Computed values

With LAK, we obtain for Li2AuIn (space group F-43m) (r2SCAN-relaxed structure) a G/A (ballistic) across (001) of 0.776 ×10¹⁵ S/m², a G/A (ballistic) across (110) of 0.755 ×10¹⁵ S/m² and a G/A (ballistic) across (111) of 0.771 ×10¹⁵ S/m².
Calculations on an In atom (neighbours O at 2.13, 2.24, 2.27, 2.28 and 2.43 Å; nearest metal Ga at 2.98 Å; 2.12 Å from the defect) with the most spin in its sphere at an O vacancy (charge +1; the missing O was bonded to 1 In, 1 Ga and 1 Zn; nearest metals Ga at 1.8 Å, In at 2.1 Å, Zn at 2.7 Å, Zn at 3.0 Å and Ga at 3.4 Å) in a-InGaZnO4 with LAK on r2SCAN geometries (remark: a learned potential made the glass; this form is never the stable one in HSE06) yield a s-projected atomic spin population (PAW sphere) of 0.087 electrons, an α minus β p-electron population in the atom's PAW sphere of 0.065 electrons and a local d spin magnetization in the PAW sphere of 0.008 electrons.
With harmonic transition-state theory on r2SCAN+rVV10//rev-vdW-DF2, we obtain for CH2CH* → CH2* + CH* on Cu(111) (remark: the same calculation in rev-vdW-DF2 missed its lab check on barriers) a lg(k_fwd/s⁻¹) at 200 °C of -3.4, a lg(k_fwd/s⁻¹) at 300 °C of -0.6, a lg(k_fwd/s⁻¹) at 400 °C of 1.4 and a 300 °C reverse rate constant per site at unit coverages, log10(k/s⁻¹) of 10.2.
With HSE06, we obtain for a Si dangling bond (backed by three N) with added OH near the interface of Si3N4 on the polar faces of GaN (1.0 Å into the amorphous Si3N4 from interface 2, the N face, (000-1), of GaN against Si3N4) (remark: one site in one model; the site was built around H, so may be tight; a lower structure may be missing; not checked against measurements) an E_bind (>0 = bound) relative to free OH•, charge 0 before and after of 5.55 eV, a binding energy (positive if bound) relative to a free OH radical (Fermi level at the VBM of GaN) of 2.49 eV, a binding energy (positive if bound) relative to a free OH radical (Fermi level at mid-gap of GaN) of 4.09 eV and a binding energy (positive if bound) relative to a free OH radical (Fermi level at the CBM of GaN) of 5.55 eV.
Calculations on [Zn(C10H12N2O8)]²⁻ in aqueous solution (distorted octahedral, singlet, ligand bound by 2 amine N and 4 carboxyl O; ligand, in any protonation state: ethylenediaminetetraacetate) with B3LYP-D4/C-PCM with no outer waters yield a minimum Zn–O_carboxyl bond distance of 2.083 Å, a max r(Zn–O) for bound carboxyl O of 2.122 Å and a length of the bond between Zn and the amine N of the ligand of 2.220 Å.
With r2SCAN on r2SCAN+rVV10 geometries, we obtain for a surface Ru atom (bonded to 6 Al and 4 Ru, and to 2 Cl of the adsorbate; 0.1 Å above the adsorbate-free surface's top heavy atom) beside reacted PCl3 (split into P (on Al and Ru) and 3 × Cl (on Al and Ru)) on RuAl(110) (clean surface) (areal coverage of 1.00 per square nanometer) (remark: other products may be lower) a Ru Bader charge (ground state) of -1.29 e and a net Bader charge of the core-ionized ruthenium atom, core-hole charge included of -1.18 e.
With PBEsol ΔSCF on r2SCAN+rVV10 geometries, we obtain for an N atom (in C2H6N; bonded to 2 C, and to 2 Mo of the surface; one of 2 alike) of reacted Sn(NMe2)4 (split into C4H12N2Sn (on Mo) and 2 × C2H6N (on Mo)) on bare Mo(110) surface (areal coverage of 0.89 per square nanometer) (remark: not checked against measurements; other products may be lower) a N 1s binding energy shift with respect to N bound to 2 C and one Sn in gas-phase TDMASn after adding the work function of the adsorbate-free surface of -0.20 eV.
Calculations on the initial uptake of tetrakis(dimethylamido)hafnium after the inhibitor 3-hexyne (100 Pa; a full layer wherever it stays) on bare TiN(100) against amorphous HfO2 terminated by 6.7 OH per nm² (partial pressure of the precursor: 10 Pa) with transition-state theory on rev-vdW-DF2//r2SCAN+rVV10 (no better than guessing on published processes) (remark: this method missed its lab check on sticking probabilities; first steps on ideal surfaces, not a film's selectivity; one patch of a glass that a learned potential made; this approach missed its lab check on selectivity; uptake on TiN(100) is rough) yield a decades of uptake selectivity, TiN(100) over HfO2, at 150 °C of 0.0, a decades of uptake selectivity, TiN(100) over HfO2, at 250 °C of 0.0 and a decades of uptake selectivity, TiN(100) over HfO2, at 350 °C of -20.6.
Calculations on the reaction Si-O + H2O → Si-OH + H-O of one molecule with one Si-O bond in amorphous SiO2 (at one 1.63 Å bond picked as typical, with the attacked Si bonded to 4 O, and the leaving O to 2 Si at an angle of 142° to the bond, in the product) with r2SCAN+rVV10 (remark: a learned potential made the glass) yield an internuclear distance r between the attacked silicon and the leaving oxygen of 2.79 Å, a separation between the Si under attack and the incoming molecule's O of 1.63 Å, a separation of the migrating hydrogen from the molecule-derived oxygen of 3.40 Å and a distance of the transferred hydrogen atom from the leaving oxygen atom of 0.97 Å.
With optB88-vdW//rev-vdW-DF2, we obtain for the reaction Ti(CH3CH(CH3)O)3(NH3)* → Ti(CH3CH(CH3)O)3* + NH3* on N/Ti-terminated TiN(100) (remark: the same calculation in rev-vdW-DF2 missed its lab check; the saddle is mainly another motion than the bond's breaking) an Ea from the adsorbed reactant of 0.28 eV.
Calculations on the reaction CoCp(CO)2 → Co(C5H5)(CO)* + CO* (CoCp(CO)2 = dicarbonyl(cyclopentadienyl)cobalt) at a full inhibitor layer of (dimethylamino)trimethylsilane (bound by SiMe3(NMe2) → SiC5H14N* + ½ H2; 1.9 per nm²) on pristine Ru(0001) (cell footprint 1.57 nm²) with r2SCAN+rVV10 (remark: not checked against measurements; the inhibitors move aside, over an unknown barrier) yield a ΔE_rxn (separated reactants → adsorbed products) of -2.67 eV.
Calculations on the etch reaction ZrF4(s) + 2 NH3(g) → ZrF4(NH3)2(g) of ZrF4 (bulk) (space group C2/c) with ωB97M-V//r2SCAN+rVV10 (remark: only r2SCAN+rVV10 has a lab check's verdict) yield an overall reaction energy per removed atom of 0.72 eV.
Calculations on an In_Si center in 4H-carborundum (space group P63mc) (at a hexagonal (h) Si lattice site, total spin moment 1 μB in the 0 charge state and 0 μB in the -1 charge state) with HISS + one-dimensional multiphonon theory with HSE06 coupling (remark: from an extrapolated curve; near or past the s-wave limit, so it only shows fast capture; such values missed their lab check badly, and real capture can be far faster) yield a direct nonradiative multiphonon hole capture cross section at T = 300 K, initial charge state -1 of 5.3e-13 cm².
With r2SCAN+rVV10, we obtain for La-substituted polar orthorhombic HfO2 with La on 6.25% of cation sites and 1.56% of the O sites vacant to compensate it ((001) film, in-plane biaxial strain +1%, a single quasi-random Hf30La2O63 configuration) a mass per unit volume of 10.059 g cm⁻³ and an effective polar phonon wavenumber of 286 cm⁻¹.
Calculations on the reaction CCHCHC* → CHCHC* + C* on Ir(111) with r2SCAN+rVV10//rev-vdW-DF2 (remark: the same calculation in rev-vdW-DF2 missed its lab check) yield an Ea from the adsorbed reactant of 1.69 eV.
Calculations on one Ne atom in amorphous SiN:H containing 20 at.% hydrogen (modeled as Si44N62H26) (deepest energy well in a single cell, centered 2.12 Å from the closest atom of the undisturbed matrix, with a closest contact of 2.16 Å between Ne and H) with rev-vdW-DF2 on r2SCAN+rVV10 geometries (remark: not checked against measurements; the glass is a bond-switching model) yield an insertion energy (from the gas phase, negative when bound) of 0.11 eV.
With (RPA+rSE)@PBEsol//r2SCAN+rVV10, we obtain for the reaction HF(g) → HF(surface, split or whole) on (0001) face of beta-Si3N4 bearing, per square nanometer, 6.0 F and 6.0 NH, then modified by adsorption of 5.3 HF per square nanometer (simulation cell with a 1.50 nm² cross-section parallel to the surface) (remark: not checked against measurements; a rebuilt layer, which a real surface needn't reach) an average ΔE of reaction over the coverage range from zero to the present coverage of -0.98 eV.
Calculations on gaseous AlMe(OMe)2⁺ (doublet, cation of: dimethoxo(methyl)aluminium) with ωB97X-D3(BJ) yield a central atom–ligand distance d(Al–C) of 1.905 Å, a shortest central atom–ligand distance d(Al–O) of 1.648 Å, a longest centre–ligand distance r_max(Al–O) of 1.902 Å, a smallest C–Al–O bond angle of 113 °, a max. bond angle C-Al-O of 146 ° and a ∠O–Al–O of 101 °.
With one-shot HSE06 on r2SCAN+rVV10 orbitals and geometries, we obtain for a freestanding Hf0.5Zr0.5O2 membrane with (111) faces and 5 cation layers, derived from the polar oIII polymorph (Pca2_1) ([001] polar axis, Hf and Zr on alternating atomic planes, adsorption of 1 H2O per face plus transfer of 1 H⁺ from the positive to the negative face in each 45 Å² cell) (remark: not checked against measurements; sensitive to the arrangement of H; the k-mesh can miss a band edge) an Eea relative to the bulk conduction-band edge (positively polarised face) of 1.94 eV and an electron affinity from the bulk CBM at the negative polar surface of 1.26 eV.
Calculations on (cyclopentadienyl)tris(dimethylamido)hafnium adsorbed on a full inhibitor layer of butylphosphonic acid (bound by BuPO3H2 + OH* → PC4H10O3* + H2O; 3.3 per nm²) on a-HfO2 with an OH site density of 6.7 sites/nm² (cell footprint 1.19 nm²) with transition-state theory on rev-vdW-DF2//r2SCAN+rVV10 (remark: not checked against measurements; one patch of a glass that a learned potential made; with estimated vibrations) yield an activation energy of non-dissociative desorption at 250 °C (Arrhenius) of 0.67 eV, a log10 of the rate constant for non-dissociative desorption in s⁻¹ at 150 °C of 11.1 and a log10 of the rate constant for non-dissociative desorption in s⁻¹ at 250 °C of 12.6.
Calculations on the band of the antisymmetric C-H stretch of CH3 bonded to Si (2 modes per cell) at the reacting site after the step SiH3CH3(g) → SiH2CH3* + H* (at the two atoms of one dimer (bare Si and bare Si)) on clean 2×1-reconstructed Si(001) surface (cell covering 2.4 square nanometres) with PBEsol (remark: the product may have lower forms) yield an intensity-weighted mean harmonic frequency of 3041 cm⁻¹.
With ωB97M-V//ωB97X-D3(BJ), we obtain for the dissociation of gas-phase CF3CN⁺ into CF2CN⁺ and F (parent molecule: trifluoroacetonitrile) (remark: not checked against measurements) an E_diss at 0 K of 0.91 eV.
Calculations on the aqueous cleavage of the Si-F bond of SiF3-F by HO2⁻ (keeping its O-O bond) (1 M etchant, 3 more waters treated explicitly, associative channel) with LC-ωPBE-D3(BJ)/SMD//B3LYP-D4 (remark: this method missed its lab check; no saddle was found, so a constrained structure stands in for it) yield a Gibbs free energy change at 25 °C from the separated reactants to transition state 1 (Si-O bond-forming step) of 20.7 kJ/mol.
With PBEsol, we obtain for Er-substituted polar orthorhombic HfO2 with Er on 6.25% of cation sites and 1.56% of the O sites vacant to compensate it (film orientation (111), biaxial strain +2%, alloy model: one Hf30Er2O63 SQS, domain state: single, tensor axes: 1 = long axis, 3 = P direction from the fluorite reference) (remark: not checked against measurements) an elastic stiffness C44 of 77 GPa, an elastic stiffness C55 of 56 GPa and an elastic stiffness C66 of 99 GPa.